Simulation summary

1. calcium tungstate (I41/a), shear strain of +0.75% between the [001] and [110] directions: GGA-PBEsol lowest zone-centre optic mode frequency (negative when imaginary) 76.60 cm⁻¹, mean electronic dielectric constant ε∞ 3.930, orientationally averaged refractive index in the long-wavelength limit 1.982; vs measured: unstrained CaWO4 (scheelite, I41/a): electronic permittivity 3.65 (in the basal plane), refractive index 1.92 (at 589 nm, mean index)
2. Ba1 Br1 H1 O1 (P63mc): GGA-PBEsol calculated band gap 4.5 eV
3. Ce1 Os1 Si3 (I4mm): optB86b-vdW E_f -0.6 eV per atom
4. AlRh2NiC (P4/mmm): GGA-PBEsol atomic volume 12 Å³/atom
5. Cu2 Mg1 S4 Si1 (Pmn21): PET-OMat-S (machine-learned potential) E_f -0.7 eV per atom
6. ordered CdS0.75Se0.25 (Pmm2): mBEEF (remark: doubtful: it includes the strain energy of another functional's geometry) E_f -0.7 eV per atom
7. K1 Li1 O2 Zn1 (P3m1): GGA-PBEsol calculated band gap 1.8 eV
8. SrLa2HfO6 (R3): GGA-PBEsol hole conductivity effective mass (directional harmonic mean) 2.069 m_0, polycrystalline shear modulus in the Voigt-Reuss-Hill approximation 48.21 GPa, Young's modulus (Voigt–Reuss–Hill average) 126.3 GPa, C11 225.3 GPa, C12 121.8 GPa
9. Pd6 Pt2 Zr1 (Immm): PET-OMat-S (machine-learned potential) shear sound speed (polycrystalline) 2.168 km s⁻¹, Debye temperature from elastic constants 289.0 K
10. Al1 Pt1 Ti1 (P63/mmc), +1.2% [11-20] uniaxial strain: GGA-PBEsol mean density of states in a window of roughly ±0.2 eV centred on EF 0.667 states/eV per atom, total energy per atom referenced to zero strain 1.524 meV/atom, uniaxial stress (tension positive) 2.636 GPa
11. ordered Ba0.5Sr0.5MoO4 (Pm), biaxial ε∥ = -1.6%, (100) plane: GGA-PBEsol total energy per atom referenced to zero strain 1.213 meV/atom, average in-plane stress (σxx + σyy)/2 (tensile > 0) -0.745 GPa
12. Fe4Al3Ge (P4/mmm): HSE (remark: doubtful: it relaxed to a cell whose proportions differ from the given one's by over 8%) net magnetic moment μ 0.6 μB/atom
13. Heusler TiPd2Sn (Fm-3m): PBEsol+D3(BJ)-ATM (remark: without LO-TO splitting) top zone-centre optical mode 190 cm⁻¹
14. ordered Sn0.5Ge0.5O2 (I-4m2), biaxial ε∥ = +2%, (001) plane: r²SCAN (remark: without LO-TO splitting) top zone-centre optical mode 767 cm⁻¹
15. Nb1 Pt1 (Amm2), +1% [001] uniaxial strain: GGA-PBEsol mean density of states in a window of roughly ±0.2 eV centred on EF 1.117 states/eV per atom, total energy per atom referenced to zero strain 1.075 meV/atom, uniaxial stress (tension positive) 1.805 GPa
16. Cd3 S2 Se4 Zn3 (Cm): SevenNet-l3i5 (machine-learned potential) (remark: without LO-TO splitting) top zone-centre optical mode 275 cm⁻¹
17. HfRu2Sb2 (I4/mmm): PET-MAD-S 1.6 (machine-learned potential) C11 161.4 GPa, C12 196.5 GPa, C13 104.6 GPa, C33 266.6 GPa, C44 -10.29 GPa
18. Bi1 P4 Sb3 Se4 (P1): TASK (remark: doubtful) hole conductivity effective mass (directional harmonic mean) 0.381 m_0
19. Nb4 W1 (I4/m), biaxial ε∥ = -0.75%, (001) plane: r²SCAN calculated band gap 0.0 eV
20. S3 Sb1 Sc3 (Cm): GGA-PBEsol (remark: doubtful) hole conductivity effective mass (directional harmonic mean) 1.039 m_0
21. Ca5 Ga1 (P4/mmm): AM05 atomic volume 35 Å³/atom
22. Al1 Au1 Ba2 (P3m1): GGA-PBEsol C13 6.97 GPa, C33 26.60 GPa, C44 3.66 GPa, unscreened plasma energy averaged over polarisation directions 2.582 eV, Drude plasma frequency for light polarized in the basal plane 2.827 eV, Drude plasma frequency for light polarized along c 2.001 eV
23. Al1 Hf4 (I4/m): SevenNet-0 (machine-learned potential) atomic volume 21 Å³/atom
24. ordered Sr2Al0.5Ga1.5O5 (Fmm2), with the lattice vectors of Ca4AlGa3O10: HSE calculated band gap 4.4 eV